PBEsol predicts that As₃Ga₃In₂N₃Sb [P31m, no. 157] has a density of states within about 0.4 eV of the Fermi level of 0.291 states/eV per atom.
r2SCAN gives AgAu₃Bi₂In₃ [C222₁, no. 20] a calculated band gap of 0.0 eV.
MACE-MPA-0 (machine-learned potential) predicts that Co₂Gd₂Mg₃ [C2/m, no. 12] has a bulk modulus of 52 GPa.
HSE06+D3 predicts that β-As₂Te₃ [R3̄m, no. 166] (+2.4% uniaxial deformation along [0001]) has a calculated smallest direct gap of 0.560 eV. Experiment gives unstrained As2Te3 (C2/m) a band gap of 1.0 eV (298 K).
MACE-MPA-0+D3(BJ) (machine-learned potential) predicts that Hf2Zr2S7Se [P3m1] has an elastic constant C44 of 7.30 GPa and a Poisson's ratio (Hill average) of 0.265.
SCAN gives TaRu4Ge3 [I4/mmm] a calculated band gap of 0.0 eV.
LDA predicts that BaCrO₄ [I4₁/a, no. 88] (at a pressure of 5 GPa) has a mean electron effective mass of 3.32 electron masses.
r²SCAN+rVV10 gives CeNiMg [P-62m] a volume of 20 Å³ per atom.
PET-OMat-S (machine-learned potential) gives SnZn3Se4 [I4/mmm] (remark: without LO-TO splitting) a highest zone-center phonon frequency of 167 cm⁻¹.
MACE-MPA-0 (machine-learned potential) gives Cu2CdSiO4 [Ama2] (remark: without LO-TO splitting) a highest zone-center phonon frequency of 873 cm⁻¹.
PBEsol predicts that LiSbSe₂ [R3̄m, no. 166] has a mean electron effective mass of 0.17 electron masses.
PBEsol gives CrLiS₂ [C2/m, no. 12] (at a pressure of 3 GPa) a lattice constant a of 5.753 Å, a lattice constant b of 3.412 Å, a lattice constant c of 5.882 Å, a density of 3.540 g/cm³, a mean distance to the nearest neighbour of 2.397 Å and a shortest distance from Li to its first shell of neighbours of 2.500 Å. Measurements on CrLiS2 (ordered NiAs type, P-3m1) at ambient pressure find a density of 3.26 g/cm³ (X-ray density, X-ray diffraction).